{"formula": "orthorhombic VTa₂NbO₈", "sg": "Cmm2", "case": "biaxially strained by +1% in the (001) plane", "xc": "PBEsol", "longest O–X distance (X = first-shell neighbor) [Å]": 2.106, "lattice strain perpendicular to the (001) planes [%]": -1.018}
{"formula": "orthorhombic HfSnO₄", "sg": "Cmmm", "case": "[010] axis strained uniaxially by -2%", "xc": "PBEsol", "longest O–X distance (X = first-shell neighbor) [Å]": 2.075, "average transverse strain [%]": 0.248}
{"formula": "monoclinic Cd₂SeSO₈", "sg": "Pm", "case": "biaxially strained by -1% in the (001) plane", "xc": "PBE", "longest O–X distance (X = first-shell neighbor) [Å]": 1.691, "lattice strain perpendicular to the (001) planes [%]": 1.027}
{"formula": "orthorhombic HfVO₄", "sg": "Cmmm", "xc": "PBEsol", "longest O–X distance (X = first-shell neighbor) [Å]": 2.081}
{"formula": "monoclinic ZrTi₃O₈", "sg": "Cm", "case": "biaxially strained by +1.6% in the (100) plane", "xc": "PBE", "longest O–X distance (X = first-shell neighbor) [Å]": 2.248, "lattice strain perpendicular to the (100) planes [%]": -1.580}
{"formula": "monoclinic SiGe₃O₈", "sg": "C2", "case": "[010] axis strained uniaxially by +1%", "xc": "r²SCAN", "longest O–X distance (X = first-shell neighbor) [Å]": 1.750, "average transverse strain [%]": -0.195}
{"formula": "monoclinic Li₂VCrO₄", "sg": "C2/m", "case": "[001] axis strained uniaxially by +3%", "xc": "PBE", "longest O–X distance (X = first-shell neighbor) [Å]": 2.215, "average transverse strain [%]": -0.553}
{"formula": "orthorhombic BaSrHfSnO₆", "sg": "Pmmm", "case": "[010] axis strained uniaxially by -1.6%", "xc": "r²SCAN", "longest O–X distance (X = first-shell neighbor) [Å]": 2.073, "average transverse strain [%]": 0.412}
{"formula": "orthorhombic perovskite TiFeO₃", "case": "biaxially strained by +1% in the (100) plane", "xc": "PBEsol", "remark": "not the ground state", "longest O–X distance (X = first-shell neighbor) [Å]": 2.055, "lattice strain perpendicular to the (100) planes [%]": -0.953}
{"formula": "monoclinic InGaScAlO₆", "sg": "Cm", "case": "[010] axis strained uniaxially by +1.5%", "xc": "PBEsol", "longest O–X distance (X = first-shell neighbor) [Å]": 2.120, "average transverse strain [%]": -0.347}
{"formula": "monoclinic ZrHfSiO₆", "sg": "P2", "case": "at p = 1.5 GPa", "xc": "PBEsol", "longest O–X distance (X = first-shell neighbor) [Å]": 1.941, "volume change [%]": -1.797}
{"formula": "Ta2O4S", "sg": "C2/m", "case": "at 3 GPa", "xc": "PBEsol", "longest O–X distance (X = first-shell neighbor) [Å]": 1.922, "volume change [%]": -2.596}